With B3LYP-D4/C-PCM with 12 explicit outer waters, we obtain for [Ni(H₃SiO₄)₂(H₂O)₄] (solvent: water) (octahedral, triplet, ligand bound by 1 O and 1 OH, protonated at O ×5 and coordinated O; ligand, in any protonation state: silicate) a mean bond length from Ni to the ligand's O of 2.062 Å, a mean bond length from Ni to the ligand's OH of 2.119 Å, a mean bond length from Ni to water of 2.124 Å, a number of hydrogen bonds donated to the outer waters of 10 and a number of hydrogen bonds accepted from the outer waters of 9.
Calculations on Ca(Si) in zinc blende GeSi (off-center calcium in the -2 charge state, ordered host model) with PBEsol (remark: from a small supercell, whose images affect the defect strongly; rough, as an atom is too loosely held to be harmonic) yield an on-site force constant of Ca (softest direction) of 3.3 eV/Å², an on-site force constant of Ca (intermediate direction) of 3.3 eV/Å² and an on-site force constant of Ca (stiffest direction) of 9.5 eV/Å².